DFT results

| crystal | system | functional | remark | nuclear quadrupole coupling constant C_Q of ¹⁷O [MHz] |
|---|---|---|---|---|
| low-density amorphous InGaZnO₄ (4.75 g/cm³) | O atom (bonded to 2 In, 1 Ga and 1 Zn; 3.63 Å from the defect) at an O vacancy (charge +2; the missing O was bonded to 3 In and 1 Ga; nearest metals In at 2.0 Å, Ga at 2.2 Å, In at 2.4 Å, In at 2.8 Å and Zn at 3.5 Å) | LAK on r2SCAN geometries | such values missed their lab check; a learned potential made the glass; the sign means little, as η is near 1 | -2.41 |